Formula  Symmetry  Case  Theory  Result
CNi₂S₂Te  P2₁, No. 4  (001) biaxial strain, ε = +0.5%  GGA-PBE  volume 16.0 Å³/atom
Al₃B₅N₈  P3m1, No. 156  under 2 GPa pressure  r²SCAN+D3(BJ)  unit cell dimension a 2.616 Å; lattice parameter c 26.00 Å; density 2.663 g/cm³; average nearest-neighbour interatomic distance 1.622 Å; minimum first-shell distance around Al 1.653 Å; distance from aluminum to the furthest atom in its first coordination sphere 2.026 Å